Calculated properties

wurtzite GaN [P63mc], Pd on Ga's site, net spin 2 μB at charge +1 and 3 μB at charge 0 by DD-r²SCAN (remark: such values missed their lab check) → relaxation energy in charge state +1, from the equilibrium geometry of charge state 0 0.45 eV, HR factor, q = +1, starting at the q = 0 geometry 8.9, effective vibrational energy ħΩ of the charge +1 state along the +1/0 configuration coordinate 42 meV, relaxation energy in charge state 0, from the equilibrium geometry of charge state +1 0.51 eV, HR factor, q = 0, starting at the q = +1 geometry 10, effective vibrational energy ħΩ of the charge 0 state along the +1/0 configuration coordinate 44 meV
Si(CH3)3(N(C(CH3)(NCH3))(CH3)) adsorbed on the (0001) surface of ruthenium by detailed balance with unit sticking on rev-vdW-DF2 (remark: this method missed its lab check on binding energies) → desorption rate constant at 200 °C, log10(k/s⁻¹) -0.3, desorption rate constant at 300 °C, log10(k/s⁻¹) 3.6, desorption rate constant at 400 °C, log10(k/s⁻¹) 6.2
orthorhombic Ca3Al2Si2 [Immm], r²SCAN geometry, a < b < c setting by HSE06 + Boltzmann transport with a constant mean free path (remark: not checked against measurements) → transverse orbital magnetoresistance ratio averaged over three axes for field times mean free path of 100 T nm 0.64 %, transverse orbital magnetoresistance ratio averaged over three axes for field times mean free path of 1000 T nm 28 %, longitudinal orbital magnetoresistance Δρ/ρ at Bℓ = 100 T nm, averaged over three axes 0.40 %, longitudinal orbital magnetoresistance Δρ/ρ at Bℓ = 1000 T nm, averaged over three axes 13 %
amorphous InGaZnO4, In atom (bonded to 5 O; 3.31 Å from the defect) at interstitial H (charge +1; as a hydroxyl; nearest metals Zn at 2.4 Å, Zn at 2.5 Å, Zn at 2.6 Å, In at 2.7 Å and Zn at 2.9 Å) by r²SCAN (remark: not checked against measurements; a learned potential made the glass; includes a lasting rearrangement of the glass; without the cell's charged background, about 0.2 eV higher per unit of positive charge; with the core hole its sign may differ) → initial-state In 1s core-level binding energy shift relative to the In average in the defect-free film -0.06 eV, ΔE_B(In 1s, initial state) with respect to the same site in the defect-free cell -0.05 eV
4H-SiC [P63mc], W on C's site, 4H polytype, hexagonal (h) C site, neutral, W relaxed off the site, like an interstitial beside a vacancy, 1e20 defects/cm³, averaged over directions by PBEsol (partly with r²SCAN force constants) + T-matrix and Boltzmann transport (remark: the same calculation in r2SCAN missed its lab check; from a small supercell, whose images affect the defect strongly) → drop in κ_lat at T = 300 K 78 %, additional thermal resistivity at 300 K 8.2 m K/kW
O vacancy filled by one H in amorphous In-Ga-Zn oxide, In:Ga:Zn atomic ratio 2:3:1, q = +1, d(H–In) = 1.98, 2.13, 2.40 Å, shortest d(H–O) = 2.59 Å by r²SCAN (remark: a learned potential made the glass; this method's wavenumbers just missed their lab check) → highest-frequency H vibrational mode (harmonic) 1089 1/cm, Q_B(H) -0.49 e
rutile germanium(IV) oxide, hafnium at the germanium position, charge state 0, defect concentration 1×10²⁰ cm⁻³, orientational average by r²SCAN + T-matrix and Boltzmann transport (remark: this method missed its lab check) → lattice thermal conductivity at 300 K with defect scattering from the mass difference only 41.7 W m-1 K-1, lattice thermal conductivity κ_L at 300 K including only the force-constant perturbation of the defect 45.7 W m-1 K-1
cubic cadmium(II) selenide (CdSe) [F-43m], slip by 1/2[110] on the (001) plane, interplanar spacing 1.53 Å at the slip plane by LDA on r²SCAN geometries (remark: not checked against measurements) → unstable stacking fault energy γ_usf with in-plane relaxation also allowed 1053 mJ/m²